{"compound": "TiN(001)/amorphous Ta2O5/TiN(001) with an excess of 5.2 O atoms nm⁻²", "system": "Ti atom (bonded to 4 O at 1.82 to 2.06 Å and 1 N at 1.95 Å; bonded to the added O; 1.9 Å into the amorphous Ta2O5 from the electrode's outer plane) at interstitial O (1.8 Å into the amorphous Ta2O5 from the electrode's outer plane) in a stack", "method": "r2SCAN ΔSCF", "remark": "atoms' shifts narrowly missed their lab check; one small model of the interface; includes a wider rearrangement of the stack; atoms move off their sites; a final state screened by an electron from the metal, up to 1 eV under the poorly screened one", "core-level Ti 2p3/2 binding energy (from the Fermi level, calibrated to one measured line) [eV]": 456.58, "core-level Ti 2p binding-energy shift (relative to the mean line inside the electrode without the defect) [eV]": 1.53}
{"compound": "wz-GaN:Ca,Sn with 4.17% Ca and 4.17% Sn as percentages of all cation sites", "system": "zero stress, single Ga44Ca2Sn2N48 SQS, monodomain state", "method": "HSE06 hybrid DFT", "remark": "not checked against measurements", "elastic constant C11 [GPa]": 339, "elastic constant C12 [GPa]": 129, "elastic constant C13 [GPa]": 100, "elastic constant C33 [GPa]": 359, "elastic constant C44 [GPa]": 92}
{"compound": "silylation Pt(CH3)2(cod) + Si2Cl6 = Pt(SiCl3)(CH3)(cod) + SiCl3CH3, gas phase", "system": "cod: 1,5-cyclooctadiene", "method": "transition-state theory with Eckart tunneling on r2SCAN-D4//ωB97X-D3(BJ)", "remark": "not checked against measurements; part of the path wasn't followed, so the barrier may be higher", "log10 of the rate constant in cm³ molecule⁻¹ s⁻¹ (100 °C, high-pressure limit)": -35.6, "log10 of the rate constant in cm³ molecule⁻¹ s⁻¹ (200 °C, high-pressure limit)": -31.6, "log10 of the rate constant in cm³ molecule⁻¹ s⁻¹ (300 °C, high-pressure limit)": -29.0, "log10 of the rate constant in cm³ molecule⁻¹ s⁻¹ (400 °C, high-pressure limit)": -27.1}
{"compound": "amorphous Ga-Zn-O with Ga:Zn = 1:5", "system": "Zn atom (with a share of the trapped electrons; neighbours O at 2.01, 2.08 and 2.25 Å; nearest metal Zn at 2.52 Å; 2.78 Å from the defect) at interstitial H (charge -1; as a hydroxyl; nearest metals Zn at 2.5 Å, Zn at 2.5 Å, Zn at 2.8 Å, Zn at 2.9 Å and Ga at 3.0 Å)", "method": "r2SCAN ΔSCF", "remark": "not checked against measurements; a learned potential made the glass; metals trap two of the electrons, and in HSE06 such forms are almost never as stable as charge +1; includes a lasting rearrangement of the glass; without the cell's charged background, about 0.2 eV higher per unit of positive charge", "core-level Zn 2p binding-energy shift (relative to its element's mean in the defect-free film) [eV]": 0.62}
{"compound": "gas-phase dissociative ionization e⁻ + SbMe2(tBu) → SbMe2 + tBu⁺ + 2 e⁻", "method": "ωB97M-V//ωB97X-D3(BJ)", "remark": "not checked against measurements", "thermochemical threshold energy at 0 K [eV]": 8.77}
{"compound": "GaN", "system": "manganese on the gallium site adjacent to phosphorus on the nitrogen site, charge +1, spin 3/2, about Cs symmetry, nucleus: Ga with 4 N at 1.93 to 1.98 Å, 3.28 Å from the atom with the most spin, mean of 2 alike", "method": "HSE06 hybrid DFT", "quadrupole coupling eQVzz/h of ⁶⁹Ga [MHz]": 10.5, "field-gradient asymmetry η": 0.59, "net spin on the atom (in its Voronoi cell) [electrons]": 0.010, "net s spin on the atom (in its PAW sphere) [electrons]": 0.005, "net p spin on the atom (in its PAW sphere) [electrons]": 0.007}
{"compound": "the reaction CH3CH2OH* + I* → CH3CH2O* + HI* on Mo(110) precovered with 5.3 I per nm²", "system": "1.12 nm² cell", "method": "optB88-vdW//rev-vdW-DF2", "remark": "not checked against measurements; the layer rearranges into a higher form than its reference, and a lower one may exist", "reaction energy (each species adsorbed separately) [eV]": 0.77}
{"compound": "HfSiO4", "space_group": "I41/amd", "system": "Re on Hf's site, in the growth that favours it most, with chemical potentials relative to the elements of 0 eV for Re and -6.71 eV for Hf", "method": "r2SCAN with HSE06 band edges", "remark": "not checked against measurements", "formation energy with Fermi level at valence band top (charge -3) [eV]": 20.13, "formation energy with Fermi level in mid gap [eV]": 2.95}